crystal  case  theory  remark  result
isolated system of one neutral silver atom and one neutral gold atom  b = 0 trajectory on the lowest electronic state found, as a function of relative translational energy  scalar-relativistic r²SCAN  not checked against measurements  minimum approach distance at an energy of 1 eV 1.989 Å; minimum approach distance at an energy of 3 eV 1.902 Å; minimum approach distance at an energy of 10 eV 1.733 Å; minimum approach distance at an energy of 30 eV 1.519 Å; minimum approach distance at an energy of 100 eV 1.249 Å; minimum approach distance at an energy of 300 eV 0.996 Å
an isolated pair of neutral Se and Nb atoms  lowest electronic state found, head-on collision, by centre-of-mass energy  scalar-relativistic CCSD(T)  not checked against measurements  minimum approach distance at an energy of 3000 eV 0.4482 Å
an isolated pair of neutral Ni and Sb atoms  lowest electronic state found, head-on collision, by centre-of-mass energy  scalar-relativistic ωB97M-V  not checked against measurements  minimum approach distance at an energy of 1 eV 1.865 Å; minimum approach distance at an energy of 3 eV 1.765 Å; minimum approach distance at an energy of 10 eV 1.576 Å; minimum approach distance at an energy of 30 eV 1.355 Å; minimum approach distance at an energy of 100 eV 1.098 Å; minimum approach distance at an energy of 300 eV 0.865 Å
isolated system of one neutral rubidium atom and one neutral barium atom  b = 0 trajectory on the lowest electronic state found, as a function of relative translational energy  scalar-relativistic CCSD(T)  not checked against measurements; less sure, as one determinant describes the pair poorly  minimum approach distance at an energy of 3000 eV 0.4955 Å
isolated system of one neutral nitrogen atom and one neutral cobalt atom  b = 0 trajectory on the lowest electronic state found, as a function of relative translational energy  scalar-relativistic LDA  not checked against measurements  minimum approach distance at an energy of 1 eV 1.153 Å; minimum approach distance at an energy of 3 eV 1.115 Å; minimum approach distance at an energy of 10 eV 1.024 Å; minimum approach distance at an energy of 30 eV 0.883 Å; minimum approach distance at an energy of 100 eV 0.697 Å; minimum approach distance at an energy of 300 eV 0.534 Å
isolated system of one neutral manganese atom and one neutral technetium atom  b = 0 trajectory on the lowest electronic state found, as a function of relative translational energy  scalar-relativistic LDA  not checked against measurements  minimum approach distance at an energy of 1000 eV 0.594 Å; minimum approach distance at an energy of 3000 eV 0.4139 Å
an isolated pair of neutral Ar and Hg atoms  lowest electronic state found, head-on collision, by centre-of-mass energy  scalar-relativistic MP2  not checked against measurements  minimum approach distance at an energy of 1000 eV 0.625 Å
isolated system of one neutral tellurium atom and one neutral bismuth atom  b = 0 trajectory on the lowest electronic state found, as a function of relative translational energy  scalar-relativistic MP2  not checked against measurements  minimum approach distance at an energy of 300 eV 1.056 Å
isolated system of one neutral krypton atom and one neutral lead atom  b = 0 trajectory on the lowest electronic state found, as a function of relative translational energy  scalar-relativistic MP2  not checked against measurements; lacks spin-orbit coupling, which matters here  minimum approach distance at an energy of 1 eV 2.484 Å; minimum approach distance at an energy of 3 eV 2.214 Å; minimum approach distance at an energy of 10 eV 1.885 Å; minimum approach distance at an energy of 30 eV 1.575 Å; minimum approach distance at an energy of 100 eV 1.245 Å
neutral Sb atom interacting with a second neutral Sb atom in vacuum  b = 0 trajectory on the lowest electronic state found, as a function of relative translational energy  scalar-relativistic ωB97M-V  not checked against measurements  minimum approach distance at an energy of 1 eV 2.012 Å; minimum approach distance at an energy of 3 eV 1.932 Å; minimum approach distance at an energy of 10 eV 1.766 Å; minimum approach distance at an energy of 30 eV 1.540 Å; minimum approach distance at an energy of 100 eV 1.253 Å; minimum approach distance at an energy of 300 eV 1.002 Å
an isolated pair of neutral Ag and Hf atoms  lowest electronic state found, head-on collision, by centre-of-mass energy  scalar-relativistic Hartree-Fock  not checked against measurements; lacks spin-orbit coupling, which matters here  minimum approach distance at an energy of 1 eV 2.316 Å; minimum approach distance at an energy of 3 eV 2.087 Å; minimum approach distance at an energy of 10 eV 1.767 Å; minimum approach distance at an energy of 30 eV 1.480 Å; minimum approach distance at an energy of 100 eV 1.193 Å
isolated system of one neutral aluminum atom and one neutral sulfur atom  b = 0 trajectory on the lowest electronic state found, as a function of relative translational energy  scalar-relativistic CCSD(T)  not checked against measurements  minimum approach distance at an energy of 1 eV 1.560 Å; minimum approach distance at an energy of 3 eV 1.502 Å; minimum approach distance at an energy of 10 eV 1.366 Å; minimum approach distance at an energy of 30 eV 1.156 Å; minimum approach distance at an energy of 100 eV 0.850 Å; minimum approach distance at an energy of 300 eV 0.612 Å